Calculations on CsCl-type LiHg (Pm-3m) (r2SCAN structure) with PBEsol + Boltzmann transport with a constant mean free path (remark: the same calculation in r2SCAN missed its lab check) yield an ordinary Hall coefficient R0 in the weak-field limit at 295 K (negative for electron-like carriers) of -0.630 ×10⁻¹⁰ m³/C.

Calculations on the band of the skeletal bend at B bonded to two F and Ru (the higher in wavenumber of 2 such; one mode per cell) at the reacting site before the step F* + BF2* → BF3 (earlier: BF3 dissociates at its bond to F) on clean Ru(0001) (1.0 nm² cell) with r²SCAN+rVV10 (remark: such values missed their lab check in r2SCAN+rVV10) yield a wave number (harmonic) of 564 cm^-1.

Calculations on the Al(Zn)–v(Zn) center in InGaZnO₄ (P2/m) (Ga and Zn ordered in rows, charge 0, spin 1/2, about C1 symmetry) with PBEsol on HSE06 geometries (remark: this charge is never the stable one) yield a net spin magnetization summed over all Al sites of 0.00 electrons, a net spin magnetization summed over all Ga sites of -0.01 electrons, a net spin magnetization summed over all In sites of 0.00 electrons, a net spin magnetization summed over all O sites of 0.98 electrons and a net spin magnetization summed over all Zn sites of 0.04 electrons.

With DFT-HSE06, we obtain for a Mg(As) center in monoclinic As₂Te₃ (on the 4i site with 6 Te neighbours at a mean 2.88 Å) a nearest-neighbour Mg–Te distance, charge state -1 of 2.85 Å and a magnesium displacement from the lattice site in the -1 charge state of 0.06 Å.

With scalar-relativistic ωB97M-V, we obtain for the Sc–Sc pair (neutral atoms, isolated) (lowest electronic state found, head-on collision, by centre-of-mass energy) (remark: not checked against measurements) a distance of closest approach r0 at E = 1000 eV of 0.483 Å and a distance of closest approach r0 at E = 3000 eV of 0.3209 Å.

With LAK on r²SCAN geometries, we obtain for bulk SnO₂ (P42/mnm) in which Ti substitutes for 6.25 mol% of the Sn (dopant density 1.7×10²¹ cm⁻³) (periodic array of neutral dopants, at the undoped r2SCAN lattice, no spin-orbit coupling) (remark: not checked against measurements) a mean energy of the third-lowest Ti d level in the conduction band (above the valence band edge) of 5.47 eV, a bottom of the third-lowest Ti d level in the conduction band (above the valence band edge) of 4.95 eV, a top of the third-lowest Ti d level in the conduction band (above the valence band edge) of 6.22 eV, a filling of the third-lowest Ti d level in the conduction band of 0.0 % and a share on Ti of the third-lowest Ti d level in the conduction band of 44 %.

With HSE06 + one-dimensional multiphonon theory, we obtain for the C(O)–Hᵢ center in α-quartz SiO₂ (P3₂21) (net spin 0 μB at charge +1 and 1 μB at charge 0) (remark: such values missed their lab check badly, and real capture can be far faster) a σp(T = 300 K) for direct multiphonon capture of a hole at a defect of charge 0 of 3e-17 cm², a σp(T = 150 K) for direct multiphonon capture of a hole at a defect of charge 0 of 3.6e-17 cm², a σp(T = 450 K) for direct multiphonon capture of a hole at a defect of charge 0 of 3e-17 cm², a hole capture coefficient Cp at room temperature by direct multiphonon capture, initial charge state 0 of 1.7e-10 cm³/s and a thermal activation energy of σp near 300 K, hole capture by the defect in charge state 0 of 0.00 eV.

With ωB97X-D3(BJ), we obtain for gaseous LuBr2⁻ (singlet, anion of: lutetium dibromide) a Lu Hirshfeld charge of -0.12 e and a charge on each bromine atom by Hirshfeld partitioning of -0.44 e.